Within HSE06 on r²SCAN geometries, an O atom (bonded to 2 In and 1 Ga; 3.26 Å from the defect) at interstitial H (charge -1; as a hydroxyl; nearest metals Zn at 2.5 Å, In at 2.7 Å, Ga at 2.9 Å, In at 3.0 Å and In at 3.0 Å) in InGaZnO4 (amorphous, quench rate = 270 K/ps) (remark: such values missed their lab check; a learned potential made the glass; it may ionize in a larger cell; metals trap two of the electrons, and in HSE06 such forms are almost never as stable as charge +1) is found to have a nuclear quadrupole coupling constant C_Q of ¹⁷O of 4.22 MHz.